{"compound": "InGaZnO4 in the amorphous phase", "system": "H atom (neighbours Zn at 1.71 Å (which has 4 O), In at 2.21 Å (5 O); nearest O at 2.57 and 2.63 Å) with the most spin in its sphere at interstitial H (charge 0; as H on metal; nearest metals Zn at 1.7 Å, In at 2.2 Å, Ga at 2.7 Å, Ga at 3.1 Å and Ga at 3.2 Å)", "method": "HSE06 on r2SCAN geometries", "remark": "a learned potential made the glass; the structure isn't a minimum in HSE06; this form is never the stable one in HSE06", "s-channel spin population in the atom's projector augmented-wave sphere [electrons]": 0.215}